[B2GP-PLYP-D3(BJ)//ωB97X-D3(BJ)] gas-phase dissociative electron attachment e⁻ + SnMeF2 → SnMeF + F⁻ (remark: not checked against measurements): thermochemical threshold energy at 0 K = 0.15 eV
[scalar-relativistic LDA] arsenic–indium neutral-atom pair in isolation, lowest electronic state found, relative to the separated-atom limit (remark: not checked against measurements): interaction energy (0.7 Å apart) = 771.8 eV, interaction energy (0.8 Å apart) = 473.2 eV, interaction energy (0.9 Å apart) = 288.1 eV, interaction energy (1 Å apart) = 175.4 eV, interaction energy (1.1 Å apart) = 108.2 eV, interaction energy (1.2 Å apart) = 67.65 eV